First-principles data

formula & symmetry & system & functional & remark & result \\
\hline
Zr$_2$Sn$_3$S$_3$Se$_7$ & Cm, No. 8 & sheet, 2-layer & r²SCAN & doubtful & electron affinity 6.01 eV \\
Sc$_2$AsPO$_8$ & Amm2, No. 38 & - & GGA-PBEsol & - & mean electronic relative permittivity 3.642; long-wavelength refractive index (mean over directions) 1.909 \\
Ba$_2$SnTe$_3$ & C2/c, No. 15 & (001) surface plane, t$_{film}$ = 9.0 Å & HISS & - & electron affinity 1.91 eV \\
Fe$_6$Co & I4/mmm, No. 139 & - & GGA-PBEsol & without LO-TO splitting & highest zone-center phonon 313 cm-1 \\